Calculated properties

solid AlCe(OtBu)7 (molecular crystal, space group R3, 1 formula unit per primitive cell) was studied in PBE0-D4//rev-vdW-DF2 (remark: the same calculation in rev-vdW-DF2 missed its lab check on differences between like compounds; melting and decomposition are ignored; this method overstates metal-organics' vapor pressures, on average over tenfold), where its log10 of the vapor pressure in Pa (25 °C) equals -2.9, its log10 of the vapor pressure in Pa (175 °C) equals 4.1, its log10 of the vapor pressure in Pa (225 °C) equals 5.5, its log10 of the vapor pressure in Pa (275 °C) equals 6.7 and its sublimation temperature at a vapor pressure of 1 Torr equals 392 K. Within r2SCAN-D4//rev-vdW-DF2, solid Mg(thf)(C5H5)2 (C2/c phase, molecular solid, 2 formula units in each primitive cell) (remark: the same calculation in rev-vdW-DF2 missed its lab check on differences between like compounds; melting and decomposition are ignored; this method overstates metal-organics' vapor pressures, on average over tenfold; a very soft mode may overstate the entropy and pressure) is found to have a log10 of the vapor pressure in Pa (25 °C) of -1.9, a log10 of the vapor pressure in Pa (75 °C) of 1.0, a log10 of the vapor pressure in Pa (125 °C) of 3.2, a log10 of the vapor pressure in Pa (175 °C) of 4.9 and a sublimation temperature at a vapor pressure of 1 Torr of 371 K. solid Re(C10H8N)(CO)3 (C10H8N has SMILES C1=C[N-]C(=C2C=CC=C2)C=C1) (P21/c phase, molecular solid, 4 formula units in each primitive cell) was studied in r2SCAN+rVV10//rev-vdW-DF2 (remark: the same calculation in rev-vdW-DF2 missed its lab check on differences between like compounds; melting and decomposition are ignored; a very soft mode may overstate the entropy and pressure), where its log10 of the vapor pressure in Pa (25 °C) equals -4.2, its log10 of the vapor pressure in Pa (50 °C) equals -2.5, its log10 of the vapor pressure in Pa (100 °C) equals 0.2, its log10 of the vapor pressure in Pa (150 °C) equals 2.2 and its sublimation temperature at a vapor pressure of 1 Torr equals 420 K.